Simulation summary

With PBEsol ΔSCF on r2SCAN+rVV10 geometries, we obtain for a surface Mo atom (bonded to 2 O and 10 Mo, and to S of the adsorbate; 1.0 Å below the adsorbate-free surface's top heavy atom) beside intact adsorbed EtSH on O-covered Mo(110) (0.50 ML, threefold sites, 2×1) (surface coverage 0.89 nm⁻²) (remark: its lab check passed, but had no case like this; at best metastable, as a reacted form is lower) a core-level Mo 3d5/2 binding energy (from the Fermi level, calibrated to one measured line) of 228.30 eV and a core-level Mo 3d5/2 binding-energy shift (relative to the substrate's own line) of 0.40 eV.